## Ag3F5 (C2/m, #12)
r²SCAN results
density: 5.84 g/cm³
energy above competing phases: 17 meV/atom
cohesive energy: 2.88 eV/atom
states at Fermi level: 0.28 per eV per atom

## B8C8Nd7S3SeTe (P1, #1)
r2SCAN+rVV10 results
elongation of the equilibrium shape: 1
flatness of the equilibrium shape: 2.83
share of the equilibrium shape on its main form of face: 52 %
mean surface energy of the equilibrium shape: 0.96 J/m²
formation energy of a 5 nm particle: -0.869 eV per atom
sphericity of the equilibrium shape: 0.76